Simulation summary

crystal & system & method & remark & result \\
\hline
amorphous HfO2 with 6.7 OH per nm² & reaction O-H* + ZnEt2 → O-ZnEt* + C2H6 (ZnEt2 = diethylzinc) at a full inhibitor layer of aniline (bound by aniline + OH* → C6H6N* + H2O; 4.2 per nm²), 1.19 nm² cell, gas at 10 Pa & transition-state theory on ωB97M-V//r2SCAN+rVV10 & not checked against measurements; one patch of a glass that a learned potential made; with estimated vibrations & log10 of the net rate per site in s⁻¹ at 150 °C, ignoring competing reactions -11.0; log10 of the net rate per site in s⁻¹ at 250 °C, ignoring competing reactions -9.3; log10 of the net rate per site in s⁻¹ at 350 °C, ignoring competing reactions -8.1 \\
clean Ru(0001) & reaction MeSO3H → O3SMe* + H* (by O-H scission; MeSO3H = methanesulfonic acid), 1.01 nm² cell, gas at 10 Pa & transition-state theory on optB88-vdW//r2SCAN+rVV10 & r2SCAN+rVV10 missed its lab check on sticking probabilities; a lower, reacted state exists & log10 of the net rate per site in s⁻¹ at 150 °C, ignoring competing reactions 4.4; log10 of the net rate per site in s⁻¹ at 250 °C, ignoring competing reactions 4.4; log10 of the net rate per site in s⁻¹ at 350 °C, ignoring competing reactions 4.3; log10 of the net rate per site in s⁻¹ at 450 °C, ignoring competing reactions 4.3 \\
bare W(110) & reaction Mo(NMe2)4 → Mo(NMe2)3* + NMe2* (Mo(NMe2)4 = tetrakis(dimethylamido)molybdenum) at a full inhibitor layer of butanethiol (bound by BuSH → C4H9S* + ½ H2; 6.1 per nm²), less one molecule per cell,, 1.48 nm² cell, gas at 10 Pa & transition-state theory on rev-vdW-DF2//r2SCAN+rVV10 & not checked against measurements; from a constrained structure, not a true saddle; its electronic state is in doubt; the final products' energy is unknown; the reference layer relaxed to a lower form; with estimated vibrations & log10 of the net rate per site in s⁻¹ at 150 °C, ignoring competing reactions -87.4; log10 of the net rate per site in s⁻¹ at 250 °C, ignoring competing reactions -71.8; log10 of the net rate per site in s⁻¹ at 350 °C, ignoring competing reactions -61.3 \\
a-SiO2 slab with 4.1 surface OH per nm² & reaction Mo(MeCp)(CO)2(NO) → Mo(MeCp)(CO)(NO)* + CO (Mo(MeCp)(CO)2(NO) = dicarbonyl(methylcyclopentadienyl)(nitrosyl)molybdenum) at a full inhibitor layer of acetic acid (bound by AcOH + OH* → C2H3O2* + H2O; 3.4 per nm²), less one molecule per cell,, 1.45 nm² cell, gas at 10 Pa & transition-state theory on rev-vdW-DF2//r2SCAN+rVV10 & not checked against measurements; an unconfirmed saddle; one patch of a glass that a learned potential made; the slab has a lower form; with estimated vibrations & log10 of the net rate per site in s⁻¹ at 150 °C, ignoring competing reactions -16.8; log10 of the net rate per site in s⁻¹ at 250 °C, ignoring competing reactions -14.0; log10 of the net rate per site in s⁻¹ at 350 °C, ignoring competing reactions -12.1 \\
bare TiN(100) & reaction [C4H11O3Si]* + Mo(CO)6 → [C4H11O3Si]Mo(CO)5* + CO at a full inhibitor layer of butyltrihydroxysilane (bound by Si(nBu)(OH)3 → SiC4H11O3* + ½ H2; 5.6 per nm²), 1.78 nm² cell, gas at 10 Pa & transition-state theory on r2SCAN+rVV10 & not checked against measurements; from a constrained structure, not a true saddle; the final products' energy is unknown; with estimated vibrations & log10 of the net rate per site in s⁻¹ at 150 °C, ignoring competing reactions -75.1; log10 of the net rate per site in s⁻¹ at 250 °C, ignoring competing reactions -61.1; log10 of the net rate per site in s⁻¹ at 350 °C, ignoring competing reactions -51.6 \\
bare Cu(111) & reaction [C4H9S]* + TiI4 → I* + [C4H9S]TiI3 at a full inhibitor layer of butanethiol (bound by BuSH → C4H9S* + ½ H2; 6.1 per nm²), less one molecule per cell,, 1.48 nm² cell, gas at 10 Pa & transition-state theory on rev-vdW-DF2//r2SCAN+rVV10 & not checked against measurements; from a constrained structure, not a true saddle; the separated products may be too high; the top may be a constrained point on the way into the layer; with estimated vibrations & log10 of the net rate per site in s⁻¹ at 250 °C, ignoring competing reactions -13.3; log10 of the net rate per site in s⁻¹ at 400 °C, ignoring competing reactions -10.4; log10 of the net rate per site in s⁻¹ at 550 °C, ignoring competing reactions -8.6 \\